Computed values

Compound  Case  Theory  Average distance between the defect C and its 3 neighbouring Si atoms in a supercell of 64 lattice sites sampled at a single k-point [angstrom]  Average distance between the defect O and its 2 neighbouring Si atoms in a supercell of 64 lattice sites sampled at a single k-point [angstrom]  Total magnetic moment (spin contribution) [μ_B]
diamond cubic Si  defect pair of interstitial C and interstitial O (C_i–O_i), Cs geometry, charge q = +1  r2SCAN  1.801  1.764  1